DFT results

Q: What does DFT (PBEsol) give for orthorhombic ZnSn₃SeTe₃ (Amm2)?
A: The volume is 29 Å³/atom.

Q: What does r2SCAN meta-GGA give for rhombohedral AgCuBa₂ (R3m)?
A: The resistivity from phonons at 300 K (in the basal plane) is 29.47 μΩ cm, the resistivity from phonons at 300 K (along c) is 29.29 μΩ cm, the electron-phonon coupling constant λ is 0.160 and the electrons' mean free path at 300 K is 13.04 nm.

Task: estimate the DFT (PBEsol) result for hexagonal Ga₂Ag₄ZrSc (P6̄m2).
Answer: bulk modulus 105 GPa

Task: estimate the r2SCAN meta-GGA result for monoclinic Zn₃PCl₂I (Pm).
Answer: energy of formation -0.9 eV/atom

Q: What does r2SCAN meta-GGA give for Au2Hg2Sc2TeS5 (P1) (remark: doubtful: two programs disagree under PBEsol)?
A: The hole mass (harmonic mean over directions) is 1.282 m_e.

Q: What does DFT-LDA give for monoclinic Ga₂InBAs₂P₂ (Cm)?
A: The computed band gap is 0.2 eV.

Q: What does HSE06 hybrid DFT give for monoclinic Ag₄SrBa₃Se₆ (Cm) ((100)-plane biaxial strain: -1%) (remark: without LO-TO splitting)?
A: The top optical phonon is 175 cm-1.

Task: estimate the DFT (PBEsol) result for Ta6C5 (C2/m) (+1% biaxial strain in the (001) plane) (remark: without LO-TO splitting).
Answer: top optical phonon 731 cm-1